* w-Al0.67Sc0.33N(0001) capacitor with IrO2-terminated SrIrO3(001) electrodes under short-circuit boundary conditions, 8 cation planes thick, ordered alloy with zigzag chains of the rarer cation, cubic perovskite SrIrO3 strained to fit the film, single domain, polarity named as it started, at the interface that the polarization points toward: r²SCAN+rVV10 (remark: not checked against measurements; the electrode is strained by up to 5.1%; the film didn't stay uniform, so its phase and any polarization are only the starting ones; an electrode reconstructed; an interface reacted) Sc(film)–Ir(electrode) contacts per unit interface area 8.4 per nm², shortest contact distance between film Sc and electrode Ir atoms 2.52 Å, average Sc(film)–Ir(electrode) bond length 3.02 Å, Sc(film)–Sr(electrode) contacts per unit interface area 2.4 per nm², shortest contact distance between film Sc and electrode Sr atoms 3.80 Å, average Sc(film)–Sr(electrode) bond length 4.09 Å